Computed values

| Crystal | System | Functional | Remark | Quadrupole coupling eQVzz/h of ¹⁷O [MHz] | Net spin on the atom (in its Voronoi cell) [electrons] |
|---|---|---|---|---|---|
| rutile TiO2 | aluminum dopant on a titanium site neighboring an oxygen-site vacancy, charge +2, spin 1/2, about C1 symmetry, nucleus: O with 3 Ti at 1.89 to 2.01 Å, 2.8 Å from the atom with the most spin, mean of 2 alike | r2SCAN on HSE06 geometries | - | 1.42 | 0.023 |
| m-HfO2 | nickel in an interstitial position, charge -1, spin 1/2, about C1 symmetry, nucleus: O with 1 Ni at 1.94 Å and 3 Hf at 2.07 to 2.15 Å, 1.94 Å from the atom with the most spin | r2SCAN on HSE06 geometries | this charge is never the stable one | -2.07 | 0.066 |